Computed values

When an In atom (bonded to 5 O; 3.83 Å from the defect) at an O vacancy holding one H (charge +1; as H on metal; the missing O was bonded to 2 In and 2 Zn; nearest metals In at 2.1 Å, Zn at 2.2 Å, In at 2.5 Å, Zn at 2.7 Å and Zn at 2.7 Å) in amorphous In-Zn-O with In:Zn = 1:3 is calculated with LAK on r²SCAN geometries (remark: such values missed their lab check, which had only other elements; a learned potential made the glass), the quadrupole coupling C_Q of ¹¹⁵In is 212 MHz. We ran DD-RSH-CAM on interstitial As in zinc-blende AlP (space group F-43m) (remark: a lower state may be missing; the guest may have taken a host atom's site; this method missed its lab check) and found that its transition level above valence band (+3/+1) is 0.50 eV and its transition level below conduction band (+3/+1) is 1.99 eV. We ran r²SCAN+rVV10//rev-vdW-DF2 on the reaction Ru(EtCp)(dmpd)* → Ru(EtCp)* + dmpd* on Ru(0001) precovered with 0.6 dmpd per nm² (1.59 nm² cell, dmpd: 2,4-dimethylpentadienyl) (remark: the same calculation in rev-vdW-DF2 missed its lab check on clean surfaces' barriers; the path may rise further; only an estimate, as no saddle converged; further bonds break past the saddle) and found that its activation barrier from the adsorbed reactant is 0.93 eV. We ran HSE06 hybrid DFT on wz-Zn$_{0.67}$Mg$_{0.33}$O with Sc and compensating vacancies on 4.17% and 2.08% of the cation lattice sites, respectively (fully relaxed, single Zn$_{29}$Mg$_{16}$Sc$_{2}$O$_{48}$ SQS) (remark: not checked against measurements) and found that its longitudinal sound speed along c at open circuit is 6.34 km/s.